DFT results

ZrOsB2 (Pnma)
functional: the RPA on the bulk modulus (on r²SCAN's orbitals)
B_RPA: 262 GPa

Ni6Si2B (P-62m)
functional: the RPA on the bulk modulus (on r²SCAN's orbitals)
B_RPA: 202 GPa